Calculated properties

We ran DFT (r2SCAN) on a native aluminum interstitial (Al_i) in tetragonal Al1 Re2 [I4/mmm] (remark: not checked against measurements; a lower path may exist) and found that its pressure derivative of the migration enthalpy, ∂Hm/∂p, for jumps within the basal plane is 1.3 Å3, its in-plane attempt frequency ν* (Vineyard), basal plane is 3.8 THz and its modulus of the saddle-point imaginary phonon frequency for migration perpendicular to the c axis is 2.1 THz.
When a native nickel interstitial (Ni_i) in orthorhombic dinickel silicide [Pnma] is calculated with DFT (r2SCAN) (remark: not checked against measurements), the migration volume ΔVm along [001] is 0.5 Å3 and the harmonic TST attempt frequency (Vineyard) for hops along c is 7.0 THz.